crystal  functional  remark  energy of substitutional Mn above the most favourable Mn configuration there [eV]
Mn diffusion along the Σ9 (111)/(-1-15)[1-10] asymmetric tilt grain boundary in fcc Cu  r²SCAN  this method missed its lab check  0.00